First-principles data

- CoPt3GeSi3 [Pm], (010)-plane biaxial strain: -2.4%, cell clamped out of plane: DFT-r2SCAN mean distance to the nearest neighbour 2.336 Å, shortest distance from Co to its first shell of neighbours 2.296 Å, longest distance from Co to its first shell of neighbours 2.916 Å
- PbSi7C3Ge5 [R3m], at a pressure of 12 GPa: AM05 density of states within about 0.4 eV of the Fermi level 0.129 states/eV per atom
- Ti-Co-Ir-Cu compound TiCoIrCu [P4222]: DFT-r2SCAN formation energy -0.31 eV/atom
- C5H4Cl2OS2 [C2/c], cell parameters taken from C5H4Br2OS2: r2SCAN+D3(BJ)-ATM calculated band gap 3.37 eV